Relaxed structures from a DFT study of interstitial Mo in Al8SbAs7 (F-43m)

They can include metastable forms and reference structures, such as a clean host or a free molecule. Learned potentials proposed many of the starting structures, and made any amorphous part.

A periodic cell (Al64As56MoSb8, charge +1, atomic moments summing to 0.8 μB), relaxed in r2SCAN:
129
Lattice="-11.485 0 11.485 0 11.485 11.485 -11.485 11.485 0" pbc="T T T"
As -2.882 0.038 2.858
As -5.735 2.88 2.878
As -8.596 5.751 2.854
As -11.479 8.62 2.884
Al -4.31 4.328 4.308
Al -7.175 7.172 4.294
Al -10.003 10.149 4.262
Al -12.932 12.937 4.292
As -8.621 2.881 5.743
As -2.869 2.888 5.733
Sb -11.484 5.78 5.744
As -5.743 5.759 5.741
As -14.34 8.62 5.747
Mo -11.482 8.632 5.742
As -8.624 8.621 5.736
As -11.483 11.533 5.742
Sb -5.749 11.478 5.749
Al -7.154 4.3 7.156
Al -4.305 7.185 7.173
Al -12.962 10.15 7.222
Al -10.034 12.937 7.191
Al -15.739 12.997 7.219
Al -12.976 15.748 7.234
Al -9.892 7.221 7.332
Al -7.252 10.006 7.263
As -8.611 0.013 8.615
As -11.481 2.881 8.604
As -5.743 2.874 8.612
As -8.577 5.692 8.648
As -14.37 5.753 8.628
As -2.87 5.756 8.613
As -17.222 8.622 8.61
As -11.489 8.62 8.6
As -5.737 8.622 8.612
As -14.387 11.516 8.646
As -8.599 11.523 8.626
As -11.475 14.373 8.613
Al -12.93 7.172 10.05
Al -7.226 7.255 9.999
Al -9.962 10.006 9.972
Al -4.305 10.063 10.049
Al -12.96 12.997 9.997
Al -15.727 15.739 9.985
Al -12.915 18.67 10.049
Al -10.069 4.3 10.071
Al -15.808 10.048 10.066
Al -18.659 12.923 10.052
Al -7.156 12.94 10.068
Al -10.049 15.813 10.053
As -14.347 2.88 11.49
As -8.614 2.874 11.483
Sb -5.741 5.742 11.483
Sb -17.225 5.759 11.484
As -11.483 5.76 11.482
As -20.1 8.621 11.488
As -14.351 8.623 11.48
As -8.614 8.622 11.488
As -2.868 8.622 11.481
As -17.227 11.493 11.485
Sb -11.476 11.479 11.475
As -5.741 11.484 11.485
As -14.353 14.359 11.486
As -8.62 14.365 11.479
As -11.483 17.244 11.487
Sb -11.491 22.963 11.492
Al -12.917 4.328 12.915
Al -10.051 7.186 12.92
Al -18.646 10.046 12.904
Al -7.176 10.062 12.92
Al -15.793 12.923 12.917
Al -4.324 12.939 12.9
Al -12.897 15.784 12.898
Al -10.036 18.657 12.92
Al -15.729 7.244 12.98
Al -12.975 9.998 12.982
Al -21.492 12.997 12.971
Al -9.987 12.982 12.979
Al -18.725 15.74 12.983
Al -7.222 15.729 12.966
Al -15.742 18.739 12.968
Al -13.004 21.491 12.996
As -20.065 11.517 14.323
As -14.391 17.176 14.319
As -11.492 2.888 14.356
As -14.354 5.748 14.356
As -8.612 5.756 14.355
As -17.229 8.621 14.358
As -11.478 8.622 14.357
As -5.744 8.622 14.358
As -14.356 11.499 14.354
As -8.614 11.487 14.357
As -17.225 14.358 14.357
As -11.485 14.366 14.365
Al -13.074 18.703 15.636
Al -12.977 7.245 15.733
Al -15.727 9.997 15.735
Al -7.235 12.982 15.731
Al -21.476 15.748 15.734
Al -9.971 15.758 15.715
Al -15.714 21.491 15.706
Al -10.052 10.059 15.795
Al -12.913 12.918 15.797
Al -18.713 12.997 15.75
Al -15.813 15.784 15.812
Al -18.662 18.67 15.795
Sb -11.484 5.755 17.227
As -14.353 8.621 17.232
As -8.613 8.622 17.222
As -11.483 11.489 17.227
As -20.098 14.373 17.235
As -14.346 14.366 17.225
As -17.224 17.244 17.227
Sb -17.216 22.964 17.219
Al -12.914 10.059 18.658
Al -10.053 12.917 18.656
Al -15.731 12.982 18.722
Al -18.656 15.813 18.661
Al -12.996 15.756 18.74
Al -21.475 18.73 18.72
Al -15.791 18.658 18.673
Al -18.723 21.483 18.718
As -11.488 8.621 20.097
As -14.352 11.487 20.096
As -17.23 14.366 20.091
As -20.098 17.233 20.097
Al -12.979 12.983 21.475
Al -15.743 15.729 21.487
Al -18.722 18.728 21.473
Al -21.477 21.482 21.471

A periodic cell (Al64As56MoSb8, charge +3, atomic moments summing to 2.4 μB), relaxed in r2SCAN:
129
Lattice="-11.485 0 11.485 0 11.485 11.485 -11.485 11.485 0" pbc="T T T"
As -2.874 2.872 0.019
Sb -5.742 5.742 0.01
As -8.612 8.609 0.019
As -2.876 0.005 2.873
As -5.737 2.872 2.873
As -0.006 2.875 2.871
As -8.612 5.748 2.873
As -2.874 5.735 2.873
As -11.481 8.609 2.873
As -5.75 8.61 2.874
As -8.61 11.479 2.871
Al -4.315 4.313 4.308
Al -7.172 7.17 4.308
Al -10.055 10.055 4.329
Al -12.917 12.916 4.329
As -8.613 2.871 5.745
As -2.875 2.875 5.731
As -5.743 5.742 5.738
As -8.612 8.611 5.73
As -2.874 8.61 5.745
As -14.349 8.621 5.773
As -11.487 11.485 5.751
As -8.622 14.348 5.773
Al -7.172 4.314 7.157
Al -4.317 7.17 7.158
Al -9.996 7.251 7.224
Al -7.252 9.996 7.225
Al -12.904 10.066 7.193
Al -10.067 12.903 7.192
Al -15.721 12.975 7.224
Al -12.975 15.719 7.225
As -8.626 0.01 8.624
As -11.476 2.858 8.623
As -5.751 2.872 8.604
As -14.359 5.745 8.631
As -8.615 5.735 8.605
As -2.874 5.749 8.603
As -17.225 8.611 8.63
As -11.49 8.612 8.613
As -5.737 8.614 8.605
As -0.012 8.623 8.623
As -14.359 11.481 8.612
As -8.613 11.49 8.614
As -2.861 11.473 8.622
As -11.481 14.357 8.613
As -5.746 14.358 8.63
As -8.612 17.224 8.63
Al -10.082 4.336 10.029
Al -7.284 7.282 9.961
Al -10.007 10.006 9.974
Al -4.338 10.08 10.03
Al -18.632 12.888 10.029
Al -12.966 12.965 9.974
Al -15.69 15.688 9.961
Al -12.89 18.63 10.029
Al -12.917 7.192 10.063
Al -15.779 10.053 10.062
Al -7.193 12.917 10.063
Al -10.055 15.778 10.062
As -8.679 2.804 11.412
As -2.806 8.678 11.412
As -11.485 5.744 11.495
Sb -5.745 5.741 11.471
As -14.362 8.61 11.489
As -8.628 8.627 11.481
As -17.227 11.484 11.495
Sb -11.487 11.486 11.489
As -5.746 11.483 11.494
As -14.345 14.344 11.482
As -8.611 14.361 11.489
As -11.486 17.225 11.495
Al -12.925 4.316 12.923
Al -10.065 7.21 12.888
Al -18.653 10.044 12.924
Al -7.21 10.064 12.888
Al -15.761 12.905 12.888
Al -4.318 12.922 12.924
Al -18.836 15.615 12.879
Al -12.906 15.76 12.888
Al -10.047 18.652 12.925
Al -15.617 18.833 12.879
Al -15.736 7.234 12.987
Al -12.983 9.988 12.969
Al -21.504 12.951 13.004
Al -9.989 12.982 12.969
Al -7.235 15.735 12.987
Al -12.954 21.501 13.005
Mo -17.231 17.227 14.339
As -11.48 8.611 14.36
As -14.361 11.489 14.361
As -8.613 11.479 14.361
As -17.212 14.406 14.373
As -11.491 14.359 14.361
As -20.045 17.244 14.372
As -14.409 17.21 14.373
As -17.245 20.043 14.372
Al -12.991 7.234 15.727
Al -15.736 9.977 15.728
Al -7.235 12.99 15.727
Al -9.979 15.734 15.728
Al -10.083 10.081 15.778
Al -12.888 12.886 15.777
Al -18.759 12.977 15.766
Al -21.477 15.696 15.765
Al -12.979 18.757 15.766
Al -15.698 21.475 15.765
Al -15.683 15.681 15.96
Al -18.775 18.773 15.963
Sb -11.481 5.752 17.215
Sb -17.217 11.489 17.215
As -11.486 11.484 17.241
Sb -5.754 11.479 17.216
As -17.228 17.227 17.222
Sb -11.491 17.216 17.216
As -8.691 8.689 17.308
As -14.281 14.279 17.305
Al -12.926 10.043 18.653
Al -10.046 12.923 18.653
Al -18.691 15.763 18.692
Al -15.764 18.69 18.692
Al -15.756 12.95 18.763
Al -12.952 15.754 18.764
Al -21.506 18.698 18.764
Al -18.701 21.504 18.765
Al -12.992 12.988 21.489
Al -15.735 15.734 21.496
Al -18.719 18.718 21.496
Al -21.465 21.461 21.488
Sb -11.485 11.482 22.955

A periodic cell (Al32As28MoSb4), relaxed in r2SCAN:
65
Lattice="0 11.485 0 -11.485 0 0 0 0 11.485" pbc="T T T"
As -8.615 8.607 0.002
Al -4.351 1.386 1.385
Al -1.395 4.342 1.395
Al -10.05 7.172 1.437
Al -7.184 10.039 1.438
Al -9.995 1.484 1.488
Al -7.227 4.257 1.48
Al -4.254 7.228 1.487
Al -1.481 9.997 1.479
As -11.473 2.868 2.871
As -5.743 2.878 2.858
Mo -2.862 2.876 2.862
As -8.61 5.743 2.869
As -2.871 5.749 2.871
As -11.48 8.614 2.868
As -5.744 8.61 2.871
As -8.613 11.479 2.871
As -2.861 11.479 2.859
Al -7.226 1.49 4.247
Al -4.25 9.998 4.249
Al -9.994 4.25 4.256
Al -7.178 7.174 4.308
Al -1.487 7.228 4.254
Al -10.05 10.045 4.308
Al -1.385 1.388 4.35
Al -4.351 4.353 4.35
Sb -5.738 0.003 5.738
As -8.613 2.865 5.744
As -2.859 2.88 5.743
Sb -11.476 5.747 5.742
As -8.609 8.615 5.737
As -2.873 8.609 5.743
As -5.764 5.753 5.763
As -11.471 11.459 5.763
Al -10.049 1.428 7.178
Al -4.248 1.491 7.225
Al -7.183 4.299 7.183
Al -1.48 4.257 7.227
Al -9.988 7.236 7.235
Al -4.31 7.174 7.178
Al -7.228 9.994 7.227
Al -1.439 10.039 7.182
As -11.48 2.868 8.61
As -5.744 2.866 8.613
As -8.616 5.736 8.614
As -2.87 5.743 8.609
As -5.739 8.614 8.609
As -0.002 8.607 8.614
As -8.609 11.484 8.607
As -2.872 11.479 8.612
Al -7.179 1.428 10.048
Al -1.488 1.483 9.995
Al -10.05 4.3 10.049
Al -4.255 4.25 9.995
Al -7.236 7.235 9.987
Al -1.438 7.173 10.049
Al -9.987 9.986 9.987
Al -4.31 10.045 10.049
As -8.61 2.868 11.479
As -2.872 2.867 11.473
Sb -5.742 5.748 11.475
As -11.47 5.753 11.468
As -2.87 8.614 11.478
Sb -11.474 11.481 11.474
As -5.765 11.459 11.47

A periodic cell (Al32As28MoSb4, charge +1, atomic moments summing to 0.8 μB), relaxed in r2SCAN:
65
Lattice="0 11.485 0 -11.485 0 0 0 0 11.485" pbc="T T T"
As -2.844 2.849 0.001
As -11.469 5.725 0.014
Sb -5.745 5.717 0.029
As -8.603 8.607 0.003
As -5.726 11.469 0.013
Al -4.281 1.424 1.419
Al -7.32 4.127 1.45
Al -1.42 4.278 1.424
Al -10.029 7.171 1.42
Al -7.174 10.033 1.422
Al -9.985 1.464 1.496
Al -4.143 7.314 1.46
Al -1.471 9.982 1.496
As -11.466 2.859 2.867
As -5.719 2.878 2.856
As -8.572 5.729 2.853
Mo -5.719 5.729 2.872
As -2.868 5.722 2.859
As -11.467 8.589 2.864
As -5.734 8.583 2.86
As -8.592 11.466 2.869
As -2.864 11.471 2.864
Al -7.238 1.499 4.246
Al -9.951 4.214 4.244
Al -1.497 7.24 4.249
Al -4.214 9.953 4.246
Al -1.405 1.401 4.289
Al -10.054 10.047 4.291
Al -4.236 4.247 4.392
Al -7.206 7.21 4.394
Sb -11.465 5.727 5.714
As -11.469 11.471 5.736
Sb -5.729 11.467 5.712
As -8.603 2.849 5.761
As -2.825 2.812 5.76
As -5.721 5.733 5.768
As -8.636 8.629 5.758
As -2.848 8.605 5.76
Al -10.045 1.407 7.177
Al -4.249 1.466 7.242
Al -1.474 4.243 7.233
Al -7.168 4.282 7.175
Al -9.983 7.209 7.243
Al -4.277 7.17 7.178
Al -7.212 9.978 7.238
Al -1.407 10.043 7.175
As -11.468 2.86 8.601
As -5.732 2.865 8.62
As -8.587 5.72 8.617
As -2.862 5.727 8.62
As -11.473 8.595 8.608
As -5.72 8.588 8.615
As -8.594 11.471 8.605
As -2.857 11.464 8.605
Al -7.144 1.392 10.037
Al -1.48 1.48 9.974
Al -4.222 4.219 10.009
Al -10.061 4.31 10.034
Al -1.397 7.142 10.039
Al -7.236 7.236 10.004
Al -9.973 9.972 9.977
Al -4.311 10.056 10.037
As -8.642 2.812 11.415
As -2.819 8.634 11.423
Sb -11.471 11.468 11.467

A periodic cell (Al32As28MoSb4, charge +3, net moment 3 μB), relaxed in HSE06:
65
Lattice="0 11.485 0 -11.485 0 0 0 0 11.485" pbc="T T T"
As -5.738 0 0.018
As -11.481 5.743 0.018
Al -4.278 1.437 1.403
Al -7.352 4.129 1.377
Al -1.433 4.282 1.404
Al -10.044 7.203 1.403
Al -4.119 7.362 1.366
Al -7.2 10.048 1.404
Al -10.02 1.462 1.508
Al -1.457 10.024 1.502
As -2.88 0.005 2.865
As -5.723 2.939 2.877
As -0.003 2.883 2.869
As -2.942 5.718 2.884
As -8.542 5.759 2.877
Mo -5.731 5.751 2.855
As -5.764 8.54 2.884
As -11.476 8.601 2.865
As -8.598 11.479 2.869
Al -1.403 1.402 4.296
Al -7.264 1.51 4.265
Al -9.972 4.218 4.265
Al -1.507 7.266 4.261
Al -4.215 9.974 4.261
Al -10.08 10.079 4.296
Al -4.188 4.181 4.477
Al -7.301 7.294 4.477
As -11.481 0 5.745
As -5.74 5.742 5.71
Sb 0 5.741 5.701
Sb -5.741 11.482 5.701
As -2.79 2.785 5.821
As -8.624 2.858 5.765
As -2.855 8.626 5.759
As -8.697 8.691 5.82
Al -10.063 1.419 7.186
Al -7.2 4.281 7.174
Al -4.279 7.202 7.17
Al -1.419 10.063 7.18
Al -4.271 1.453 7.258
Al -1.455 4.264 7.255
Al -10.029 7.211 7.258
Al -7.217 10.026 7.256
As -8.61 0.012 8.613
As -11.47 2.871 8.613
As -5.746 2.88 8.613
As -8.602 5.735 8.613
As -2.875 5.751 8.608
As -5.73 8.607 8.608
As -0.006 8.616 8.61
As -2.865 11.476 8.61
Al -7.158 1.405 10.034
Al -1.482 1.486 9.972
Al -4.206 4.214 9.979
Al -10.076 4.323 10.034
Al -1.399 7.158 10.028
Al -7.267 7.275 9.979
Al -9.995 10 9.972
Al -4.324 10.082 10.028
As -8.685 2.796 11.413
As -2.788 8.694 11.399
Sb -11.479 0.003 11.462
As -2.853 2.859 11.477
Sb -5.747 5.734 11.482
As -8.622 8.629 11.477

A periodic cell (Al32As28MoSb4, charge +2, net moment 2 μB), relaxed in HSE06:
65
Lattice="0 11.485 0 -11.485 0 0 0 0 11.485" pbc="T T T"
As -5.738 0.004 0.016
As -11.478 5.743 0.016
Sb -5.756 5.725 0.013
Al -4.281 1.443 1.414
Al -7.344 4.137 1.429
Al -1.427 4.28 1.413
Al -10.039 7.2 1.414
Al -7.201 10.054 1.413
Al -10.018 1.464 1.503
Al -4.155 7.327 1.461
Al -1.473 10.008 1.494
As -2.869 0.01 2.863
As -11.484 2.875 2.871
As -5.719 2.921 2.872
As -2.891 5.71 2.885
As -8.561 5.762 2.872
Mo -5.726 5.756 2.858
As -11.471 8.612 2.863
As -5.772 8.591 2.885
As -8.607 11.483 2.871
Al -1.497 7.263 4.249
Al -4.219 9.984 4.249
Al -1.407 1.408 4.303
Al -7.254 1.512 4.251
Al -9.969 4.227 4.251
Al -10.073 10.075 4.303
Al -4.177 4.196 4.406
Al -7.286 7.305 4.407
As -11.482 -0.001 5.749
Sb -5.741 0 5.706
Sb -11.482 5.74 5.706
As -5.738 5.743 5.68
As -2.856 8.625 5.747
As -2.81 2.798 5.809
As -8.62 2.861 5.755
As -8.684 8.671 5.809
Al -10.057 1.424 7.182
Al -7.187 4.294 7.154
Al -1.464 4.263 7.249
Al -4.289 7.192 7.15
Al -7.219 10.018 7.249
Al -1.424 10.057 7.18
Al -4.271 1.458 7.258
Al -10.023 7.21 7.258
As -8.607 0.012 8.612
As -11.47 2.874 8.612
As -5.747 2.887 8.611
As -8.595 5.734 8.611
As -2.879 5.752 8.605
As -5.73 8.602 8.605
As -0.012 8.611 8.616
As -2.871 11.47 8.616
Al -7.159 1.415 10.039
Al -1.483 1.486 9.972
Al -4.219 4.227 9.989
Al -10.067 4.322 10.039
Al -1.417 7.159 10.043
Al -7.254 7.263 9.989
Al -9.996 9.998 9.972
Al -4.323 10.065 10.043
As -8.67 2.812 11.429
As -2.832 8.649 11.439
As -2.852 2.862 11.475
As -8.619 8.629 11.475
Sb 0 11.482 11.465

A periodic cell (Al32As28MoSb4, charge +1, net moment 1 μB), relaxed in HSE06:
65
Lattice="0 11.485 0 -11.485 0 0 0 0 11.485" pbc="T T T"
Al -4.302 1.435 1.409
Al -1.402 4.29 1.396
Al -10.029 7.165 1.426
Al -7.144 10.035 1.403
Al -9.989 1.489 1.469
Al -7.219 4.236 1.476
Al -4.244 7.227 1.466
Al -1.497 9.99 1.495
As -8.564 0.014 2.822
As -2.859 0.021 2.845
As -8.585 5.749 2.844
As -2.897 5.67 2.817
As -11.47 2.875 2.863
As -5.726 2.862 2.859
As -11.471 8.606 2.878
As -5.726 8.606 2.857
Al -1.578 7.195 4.132
Al -7.21 1.489 4.248
Al -9.961 4.269 4.219
Al -4.214 9.993 4.209
Al -9.99 10.129 4.248
Al -1.432 1.435 4.282
Al -4.318 4.288 4.314
Al -7.166 7.165 4.287
As -11.466 0.028 5.725
As -8.605 2.876 5.729
As -2.847 2.875 5.727
Sb -11.466 5.785 5.725
As -5.725 5.755 5.729
Mo -11.466 8.635 5.725
As -8.618 8.606 5.729
As -2.827 8.613 5.72
Sb -5.724 11.452 5.726
Al -7.137 4.29 7.146
Al -10.023 1.435 7.175
Al -4.241 1.486 7.208
Al -1.488 4.271 7.231
Al -4.283 7.167 7.168
Al -7.236 9.991 7.241
Al -1.463 10.142 7.207
Al -9.87 7.195 7.32
As -8.587 0.021 8.602
As -2.891 0.01 8.636
As -11.469 2.875 8.591
As -5.723 2.861 8.593
As -8.558 5.67 8.641
As -2.864 5.748 8.607
As -11.461 8.613 8.568
As -5.723 8.604 8.594
Al -7.15 1.435 10.045
Al -1.464 1.486 9.986
Al -4.234 4.235 9.978
Al -7.207 7.228 9.989
Al -1.424 7.168 10.025
Al -9.95 9.993 9.957
Al -10.055 4.288 10.061
Al -4.312 10.03 10.056
As -8.6 2.861 11.468
As -2.85 2.861 11.468
Sb -5.725 5.724 11.469
As -11.47 5.756 11.468
As -8.6 8.606 11.471
As -2.85 8.604 11.466
Sb -11.466 11.451 11.468
As -5.726 11.483 11.47

A periodic cell (Al32As28MoSb4), relaxed in HSE06:
65
Lattice="0 11.485 0 -11.485 0 0 0 0 11.485" pbc="T T T"
As -5.74 0 0.009
As -11.481 5.741 0.009
Al -4.302 1.45 1.421
Al -7.262 4.219 1.448
Al -1.446 4.306 1.429
Al -10.031 7.179 1.421
Al -7.175 10.035 1.43
Al -10.002 1.479 1.499
Al -4.225 7.256 1.461
Al -1.489 9.993 1.499
As -2.875 0.008 2.865
As -5.717 2.891 2.861
As -0.003 2.876 2.868
As -2.882 5.726 2.877
As -8.591 5.764 2.861
Mo -5.729 5.752 2.892
As -11.474 8.607 2.865
As -5.755 8.599 2.877
As -8.605 11.479 2.868
Al -7.233 1.515 4.234
Al -9.967 4.248 4.234
Al -1.508 7.24 4.241
Al -4.241 9.973 4.241
Al -1.425 1.424 4.301
Al -10.058 10.056 4.3
Al -4.263 4.267 4.382
Al -7.215 7.218 4.382
As -11.479 0.002 5.738
Sb -5.742 -0.001 5.714
As -8.608 2.873 5.742
Sb -11.482 5.739 5.714
As -2.859 8.622 5.747
As -2.845 2.838 5.769
As -5.729 5.753 5.758
As -8.644 8.636 5.769
Al -10.048 1.433 7.168
Al -4.264 1.472 7.242
Al -7.172 4.31 7.162
Al -1.479 4.259 7.236
Al -10.009 7.218 7.242
Al -4.298 7.184 7.165
Al -7.223 10.003 7.236
Al -1.426 10.056 7.174
As -8.608 0.012 8.608
As -11.47 2.874 8.608
As -5.747 2.871 8.612
As -8.61 5.734 8.612
As -2.868 5.748 8.61
As -5.733 8.613 8.61
As -0.009 8.61 8.614
As -2.872 11.472 8.614
Al -1.484 1.487 9.979
Al -4.234 4.235 9.992
Al -7.247 7.247 9.992
Al -9.994 9.997 9.98
Al -7.166 1.426 10.055
Al -10.055 4.315 10.055
Al -1.428 7.162 10.056
Al -4.32 10.053 10.056
As -8.634 2.848 11.467
As -2.854 2.865 11.478
Sb -5.743 5.738 11.453
As -8.616 8.627 11.477
As -2.857 8.624 11.467
Sb -0.002 11.479 11.478

A periodic cell (Al32As28MoSb4, charge +4), relaxed in HSE06 with forces of up to 0.11 eV/Å left:
65
Lattice="0 11.485 0 -11.485 0 0 0 0 11.485" pbc="T T T"
Sb -11.475 0.007 0
As -5.736 0.001 0.025
As -2.866 2.866 0.009
As -11.48 5.745 0.025
Sb -5.761 5.721 0.045
As -8.615 8.616 0.009
Al -4.275 1.416 1.417
Al -1.41 4.273 1.411
Al -10.065 7.207 1.417
Al -7.208 10.071 1.411
Al -9.997 1.484 1.506
Al -1.476 10.005 1.494
Al -7.457 4.025 1.6
Al -4.036 7.445 1.611
Mo -5.749 5.733 2.587
As -8.603 0.003 2.874
As -2.868 0.002 2.866
As -11.478 2.878 2.874
As -5.685 2.919 2.894
As -2.917 5.665 2.903
As -8.562 5.796 2.895
As -11.48 8.613 2.866
As -5.816 8.565 2.903
Al -1.402 1.405 4.304
Al -7.261 1.506 4.271
Al -9.976 4.22 4.271
Al -1.501 7.264 4.251
Al -4.217 9.981 4.251
Al -10.077 10.08 4.304
Al -4.219 4.224 4.451
Al -7.257 7.263 4.451
As -5.737 5.745 5.692
Sb -0.002 5.747 5.714
As -2.858 8.623 5.743
Sb -5.734 11.479 5.714
As -11.479 0.002 5.752
As -2.811 2.801 5.799
As -8.625 2.856 5.762
As -8.68 8.67 5.799
Al -7.191 4.291 7.14
Al -4.287 7.195 7.136
Al -10.061 1.42 7.185
Al -4.25 1.456 7.247
Al -1.462 4.247 7.242
Al -10.025 7.232 7.247
Al -7.234 10.02 7.242
Al -1.423 10.059 7.165
As -8.603 0.018 8.619
As -11.464 2.878 8.619
As -5.761 2.878 8.601
As -8.603 5.72 8.601
As -2.866 5.778 8.595
As -5.703 8.616 8.595
As -0.018 8.616 8.617
As -2.866 11.464 8.617
Al -1.48 1.484 9.945
Al -4.153 4.173 9.883
Al -7.309 7.328 9.883
Al -9.998 10.001 9.945
Al -7.144 1.399 10.043
Al -10.082 4.337 10.043
Al -1.397 7.155 10.047
Al -4.326 10.084 10.047
As -8.643 2.838 11.4
As -2.837 8.644 11.416

A periodic cell (Al32As28MoSb4, charge +3, net moment 3 μB), relaxed in DD-RSH-CAM:
65
Lattice="0 11.485 0 -11.485 0 0 0 0 11.485" pbc="T T T"
As -5.738 0.001 0.019
As -11.481 5.743 0.019
Al -4.279 1.439 1.404
Al -7.354 4.127 1.373
Al -1.435 4.282 1.405
Al -10.043 7.202 1.404
Al -4.117 7.365 1.362
Al -7.199 10.047 1.405
Al -10.02 1.461 1.509
Al -1.456 10.025 1.503
As -2.881 0.006 2.865
As -5.723 2.94 2.877
As -0.003 2.884 2.869
As -2.943 5.718 2.884
As -8.541 5.759 2.877
Mo -5.73 5.751 2.858
As -5.764 8.538 2.884
As -11.475 8.601 2.865
As -8.598 11.479 2.869
Al -1.402 1.401 4.296
Al -7.263 1.511 4.264
Al -9.97 4.218 4.264
Al -1.509 7.266 4.26
Al -4.216 9.973 4.26
Al -10.08 10.079 4.296
Al -4.185 4.177 4.48
Al -7.304 7.297 4.48
As -11.481 0 5.745
As -5.74 5.742 5.709
Sb 0 5.74 5.699
Sb -5.741 11.481 5.699
As -2.787 2.782 5.824
As -8.624 2.857 5.765
As -2.855 8.626 5.759
As -8.7 8.694 5.823
Al -10.063 1.418 7.186
Al -7.2 4.281 7.174
Al -4.28 7.202 7.17
Al -1.419 10.063 7.18
Al -4.271 1.452 7.258
Al -1.454 4.264 7.256
Al -10.029 7.21 7.258
Al -7.217 10.027 7.256
As -8.61 0.012 8.613
As -11.469 2.872 8.613
As -5.747 2.88 8.613
As -8.602 5.735 8.613
As -2.874 5.752 8.608
As -5.73 8.607 8.608
As -0.006 8.617 8.61
As -2.865 11.476 8.61
Al -7.159 1.404 10.035
Al -1.482 1.486 9.971
Al -4.206 4.214 9.979
Al -10.077 4.323 10.035
Al -1.398 7.157 10.028
Al -7.267 7.275 9.979
Al -9.995 9.999 9.971
Al -4.324 10.083 10.028
As -8.688 2.793 11.412
As -2.784 8.698 11.396
Sb -11.479 0.003 11.461
As -2.852 2.859 11.477
Sb -5.747 5.734 11.48
As -8.622 8.629 11.477

A periodic cell (Al32As28MoSb4, charge +2, net moment 2 μB), relaxed in DD-RSH-CAM:
65
Lattice="0 11.485 0 -11.485 0 0 0 0 11.485" pbc="T T T"
As -5.738 0.004 0.017
As -11.478 5.744 0.017
Sb -5.756 5.725 0.011
Al -4.282 1.444 1.415
Al -7.345 4.137 1.426
Al -1.428 4.281 1.414
Al -10.038 7.199 1.415
Al -7.2 10.053 1.414
Al -10.018 1.463 1.504
Al -4.155 7.326 1.459
Al -1.473 10.008 1.495
As -2.869 0.011 2.863
As -5.719 2.923 2.872
As 0.001 2.875 2.871
As -2.892 5.71 2.885
As -8.558 5.762 2.872
Mo -5.725 5.756 2.86
As -11.471 8.612 2.863
As -5.772 8.589 2.885
As -8.606 11.482 2.871
Al -7.254 1.514 4.25
Al -9.968 4.228 4.25
Al -1.498 7.262 4.248
Al -4.219 9.983 4.248
Al -1.407 1.408 4.303
Al -10.073 10.075 4.303
Al -4.175 4.194 4.409
Al -7.287 7.306 4.409
As -11.482 -0.001 5.749
Sb -5.741 0 5.705
Sb -11.482 5.74 5.704
As -5.738 5.743 5.68
As -2.856 8.625 5.747
As -2.808 2.796 5.811
As -8.62 2.861 5.755
As -8.686 8.673 5.811
Al -4.29 7.192 7.15
Al -10.058 1.424 7.182
Al -7.187 4.294 7.154
Al -1.463 4.263 7.249
Al -7.219 10.018 7.249
Al -1.425 10.057 7.18
Al -4.271 1.458 7.259
Al -10.024 7.21 7.258
As -8.607 0.012 8.612
As -11.469 2.874 8.612
As -5.748 2.887 8.611
As -8.595 5.734 8.611
As -2.879 5.752 8.604
As -5.729 8.602 8.604
As -0.012 8.611 8.616
As -2.871 11.469 8.616
Al -7.159 1.414 10.04
Al -1.484 1.486 9.972
Al -4.218 4.227 9.989
Al -10.067 4.322 10.04
Al -1.416 7.159 10.044
Al -7.254 7.263 9.989
Al -9.995 9.998 9.972
Al -4.323 10.065 10.044
As -8.672 2.809 11.428
As -2.83 8.651 11.438
As -2.852 2.862 11.475
As -8.619 8.629 11.475
Sb 0 11.482 11.464

A periodic cell (Al32As28MoSb4, charge +1, net moment 1 μB), relaxed in DD-RSH-CAM:
65
Lattice="0 11.485 0 -11.485 0 0 0 0 11.485" pbc="T T T"
Al -4.302 1.435 1.41
Al -1.402 4.29 1.396
Al -10.029 7.167 1.426
Al -7.143 10.035 1.402
Al -9.988 1.49 1.468
Al -7.219 4.235 1.477
Al -4.244 7.227 1.466
Al -1.496 9.989 1.496
As -8.563 0.015 2.821
As -2.859 0.021 2.846
As -8.585 5.75 2.844
As -2.897 5.669 2.816
As -11.47 2.875 2.863
As -5.725 2.862 2.858
As -11.47 8.606 2.881
As -5.726 8.606 2.857
Al -1.578 7.193 4.133
Al -7.21 1.489 4.247
Al -9.961 4.268 4.219
Al -4.212 9.992 4.21
Al -9.99 10.13 4.248
Al -1.432 1.435 4.282
Al -4.318 4.288 4.314
Al -7.167 7.167 4.287
As -11.466 0.028 5.725
As -8.604 2.876 5.729
As -2.847 2.875 5.727
Sb -11.466 5.784 5.726
As -5.725 5.756 5.729
Mo -11.466 8.637 5.725
As -8.621 8.606 5.728
As -2.825 8.613 5.721
Sb -5.724 11.452 5.725
Al -7.137 4.29 7.146
Al -10.023 1.435 7.175
Al -4.241 1.486 7.209
Al -1.488 4.27 7.231
Al -4.282 7.168 7.168
Al -7.237 9.99 7.24
Al -1.463 10.142 7.207
Al -9.871 7.192 7.32
As -8.587 0.021 8.602
As -2.892 0.01 8.636
As -11.469 2.875 8.591
As -5.724 2.861 8.593
As -8.557 5.669 8.642
As -2.864 5.748 8.607
As -11.462 8.613 8.566
As -5.723 8.604 8.594
Al -7.15 1.435 10.045
Al -1.465 1.486 9.986
Al -4.234 4.234 9.978
Al -7.208 7.228 9.989
Al -1.424 7.169 10.025
Al -9.951 9.992 9.955
Al -10.056 4.288 10.062
Al -4.312 10.029 10.056
As -8.6 2.862 11.468
As -2.85 2.861 11.469
Sb -5.725 5.724 11.469
As -11.47 5.757 11.468
As -8.6 8.607 11.471
As -2.849 8.605 11.466
Sb -11.466 11.451 11.468
As -5.725 11.483 11.469
